{"compound": "trigonal SbTeCl", "space_group": "P3m1, #156", "system": "two-dimensional (2D) nanosheet, 1-layer", "method": "HSE06+D3(BJ)", "average electron effective mass [m0]": 0.15}
{"compound": "tetragonal Zn₂HgSSe₂", "space_group": "I4̄m2, #119", "method": "GLLB-SC", "average electron effective mass [m0]": 0.09}
{"compound": "hexagonal Zn₃S₂Te", "space_group": "P6₃mc, #186", "method": "r2SCAN meta-GGA", "average electron effective mass [m0]": 0.17}
{"compound": "Si2GeC3", "space_group": "Cm", "method": "GGA-PBEsol", "average electron effective mass [m0]": 0.46}
{"compound": "orthorhombic GaKH₂", "space_group": "Cmcm, #63", "method": "HISS", "average electron effective mass [m0]": 0.16}
{"compound": "triclinic RaI₄", "space_group": "P1̄, #2", "method": "GGA-PBEsol", "average electron effective mass [m0]": 0.47}
{"compound": "Ca4GeTe4S", "space_group": "I4", "method": "TPSS", "average electron effective mass [m0]": 0.43}
{"compound": "monoclinic ordered CuCd₁.₅Hg₀.₅GaSe₄", "space_group": "C2, #5", "method": "r2SCAN meta-GGA", "average electron effective mass [m0]": 0.05}